Computed values

According to r2SCAN meta-GGA, LiSr2TcO6 (P21/c) has a lithium electric field gradient (V_zz) of 0.02 ×10²¹ V/m², an EFG asymmetry parameter η at the Li site of 0.11, an abs(C_Q) for Li of 0.020 MHz, a highest nuclear quadrupole resonance frequency of lithium of 0.010 MHz, a strontium electric field gradient (V_zz) of -2.69 ×10²¹ V/m² and an EFG asymmetry parameter η at the Sr site of 0.59.

According to r2SCAN meta-GGA, CaLaAl2 (Amm2, #38) has a calcium electric field gradient (V_zz) of -0.52 ×10²¹ V/m², an EFG asymmetry parameter η at the Ca site of 0.94, an abs(C_Q) for Ca of 0.514 MHz, a highest nuclear quadrupole resonance frequency of calcium of 0.100 MHz, a lanthanum electric field gradient (V_zz) of 1.31 ×10²¹ V/m² and an EFG asymmetry parameter η at the La site of 0.41.

According to r2SCAN+U, Ba2YCu3O6F (Pmmm, #47) has a fluorine electric field gradient (V_zz) of 11.9 ×10²¹ V/m² and an EFG asymmetry parameter η at the F site of 0.49.

At the r2SCAN meta-GGA level, CaAuZn11 (C2/m, #12) shows a calcium electric field gradient (V_zz) of -0.47 ×10²¹ V/m², an EFG asymmetry parameter η at the Ca site of 0.47, an abs(C_Q) for Ca of 0.468 MHz and a highest nuclear quadrupole resonance frequency of calcium of 0.098 MHz.

At the r2SCAN+rVV10 level, Ag5In2Cl12 (C2/m, #12) shows an indium electric field gradient (V_zz) of -7.00 ×10²¹ V/m², an EFG asymmetry parameter η at the In site of 0.23, an abs(C_Q) for In of 131 MHz and a highest nuclear quadrupole resonance frequency of indium of 21.7 MHz.

At the r2SCAN+rVV10 level, LaAgSnTe3 (Cmcm) shows a silver electric field gradient (V_zz) of 2.03 ×10²¹ V/m², an EFG asymmetry parameter η at the Ag site of 0.17, a lanthanum electric field gradient (V_zz) of -2.86 ×10²¹ V/m², an EFG asymmetry parameter η at the La site of 0.71, an abs(C_Q) for La of 14.2 MHz and a highest nuclear quadrupole resonance frequency of lanthanum of 2.89 MHz.

According to r2SCAN meta-GGA, Ni6RhGa (C2/m) has a rhodium electric field gradient (V_zz) of 1.74 ×10²¹ V/m², an EFG asymmetry parameter η at the Rh site of 0.61, a gallium electric field gradient (V_zz) of -0.26 ×10²¹ V/m², an EFG asymmetry parameter η at the Ga site of 0.73, an abs(C_Q) for Ga of 1.07 MHz and a highest nuclear quadrupole resonance frequency of gallium of 0.582 MHz.

At the r2SCAN+rVV10 level, La6SiP2S3 (C2/m, #12) shows a phosphorus electric field gradient (V_zz) of 0.61 ×10²¹ V/m² and an EFG asymmetry parameter η at the P site of 0.40.

According to r2SCAN+rVV10, Ca2Co (Pnma) has a cobalt electric field gradient (V_zz) of -3.00 ×10²¹ V/m², an EFG asymmetry parameter η at the Co site of 0.44, an abs(C_Q) for Co of 30.5 MHz and a highest nuclear quadrupole resonance frequency of cobalt of 6.41 MHz.

According to r2SCAN+U, Ba2YV2F11 (P32, #145) has an yttrium electric field gradient (V_zz) of -10.3 ×10²¹ V/m² and an EFG asymmetry parameter η at the Y site of 0.32.

At the r2SCAN meta-GGA level, Y7Ag3 (P63mc) shows a silver electric field gradient (V_zz) of 14.0 ×10²¹ V/m² and an EFG asymmetry parameter η at the Ag site of 0.26.

According to r2SCAN+rVV10, BaSnSb (P-6m2, #187) has a barium electric field gradient (V_zz) of 1.17 ×10²¹ V/m², an EFG asymmetry parameter η at the Ba site of 0.00, an abs(C_Q) for Ba of 6.67 MHz, a highest nuclear quadrupole resonance frequency of barium of 3.33 MHz, a tin electric field gradient (V_zz) of -15.7 ×10²¹ V/m² and an EFG asymmetry parameter η at the Sn site of 0.00.